{"formula": "Zr3AlN", "sg": "Cmcm", "case": "S_N center, 1 in 6", "xc": "r²SCAN", "a [Å]": 3.422, "lattice parameter b [Å]": 11.56, "cell length c [Å]": 9.064, "mean dopant–neighbour distance over the 6 closest atoms [Å]": 2.464, "relative change in mean atomic volume [%]": 2.516}
{"formula": "Po3Bi2", "sg": "R-3m", "case": "sheet, 2 layers", "xc": "PET-MAD-S 1.6+D3(BJ) (machine-learned potential)", "cleavage energy Ecl [J m-2]": 0.54}